Calculated properties

Mo3ReS6Se2 (space group Cm, #8), Cl_S (site 1 of 6), 16.7% Cl | r2SCAN+rVV10 | N(E) within ~0.4 eV of EF: 0.182 states/eV per atom
CaTaFe4 (space group F-43m, #216), neutral V_Ca, 24-atom cell | PBEsol | N(E) within ~0.4 eV of EF: 0.913 states/eV per atom | spin polarization ratio near the Fermi energy: -3.25 % | M_tot per cell: 21.84 μ_B | largest on-site spin moment: 1.935 μ_B